{"compound": "Fe3Co3NiPd2", "space_group": "P31m", "system": "(10-10) surface, 11.5 Å film", "method": "PBEsol", "remark": "doubtful", "net magnetic moment μ [μ_B/atom]": 1.6}
{"compound": "GeSiCSn", "space_group": "Pm, monoclinic", "system": "neutral Si(i) defect, 24-atom simulation cell", "method": "PBE+D3(BJ)", "density of electronic states g(E) within roughly 0.4 eV on either side of the Fermi level [states/eV per atom]": 0.229}
{"compound": "Ba2FeTaO6", "space_group": "P4/mmm, tetragonal", "system": "H(O) defect (next to 2 Fe), 8.33% H doping", "method": "LDA", "unit-cell edge length a [Å]": 3.988, "lattice parameter c [Å]": 7.874, "⟨dNN⟩ (dopant site, 2-fold coordination) [Å]": 2.085, "relative change in volume per atom [%]": -0.400}
{"compound": "Ga2InP2As", "space_group": "Imm2, orthorhombic", "system": "(010) slab, 12.0 Å thin film", "method": "LDA", "calculated lowest direct band-gap energy E_dir [eV]": 0.896}
{"compound": "H2MnO2", "system": "neutral V(Mn) defect in a sheet, 35-atom simulation cell", "method": "PBEsol", "remark": "not the ground state", "E_vac − E_CBM [eV]": 2.2}
{"compound": "Ta2WMoSi8", "space_group": "Cmm2, orthorhombic", "method": "PET-OMAD-S (machine-learned potential)", "V/N [A^3/atom]": 14}
{"compound": "VS2", "space_group": "R-3m", "system": "sheet, 1 layer", "method": "r2SCAN", "density of electronic states g(E) within roughly 0.2 eV on either side of the Fermi level [states/eV per atom]": 0.750}
{"compound": "W2MoCrN4", "space_group": "P3m1, trigonal", "system": "neutral V(Mo) defect, 32-atom simulation cell", "method": "PBE", "remark": "doubtful", "average outward relaxation of the first-neighbor shell around the defect [Å]": 0.019, "displacement d_max of the most displaced host atom [Å]": 0.182}
{"compound": "InGa3Se4", "space_group": "Cm, monoclinic", "system": "2D form, 2 monolayers", "method": "r2SCAN+D3(BJ)", "cleavage energy Ecl [J m-2]": 0.3}
{"compound": "CsCl-type CsH", "system": "(110) slab, 5.4 Å thin film", "experiment": "CsH (Fm-3m): band gap 4.4 eV (at zero pressure)", "method": "HSEsol", "calculated lowest direct band-gap energy E_dir [eV]": 3.493}
{"compound": "Ba2BiSbO4Cl2", "space_group": "Amm2, orthorhombic", "system": "neutral V(O) defect, 30-atom supercell, referenced to the pure elements", "method": "r2SCAN+D4", "formation energy E_f [eV]": 4.1}
{"compound": "Ti3GaAl2", "space_group": "P2/m, monoclinic", "system": "(001) slab, 20.8 Å thin film", "method": "PBE", "specific surface energy [J m-2]": 1.7}